According to HSE06, a thin film exposing the (0001) face of MgGa2 (ca. 10 Å thick, outermost gallium exchanged for indium) (remark: doubtful) has a DOS within ~0.2 eV of EF of 0.386 states/eV per atom.
At the rVV10 level, a two-dimensional crystal of Hf2STe3 [C2/m] (3L) shows a DOS within ~0.2 eV of EF of 0.200 states/eV per atom.
According to PBEsol, a (110)-oriented surface of Ir4CuAl5 [P4/mmm] (film 8.4 angstroms in thickness) has a DOS within ~0.2 eV of EF of 0.400 states/eV per atom.
According to r2SCAN, TaW [Fd-3m] has a DOS within ~0.2 eV of EF of 0.713 states/eV per atom and a Fermi velocity averaged over the Fermi surface of 6.779 10⁵ m/s.